Simulation summary

Q: What does r2SCAN give for BaPd2GeAs (I4/mmm)?
A: The CIE L* is 73, the a* value is 1, the b* coordinate in CIELAB colour space is 6 and the C* is 6.